DFT results

* Ag₂Zn₈Ga in No. 12: r²SCAN closest atom–atom distance 2.588 Å
* PdSbF₆(001) in No. 225, 4.2 Å thick: MGGAC work function Φ 6.58 eV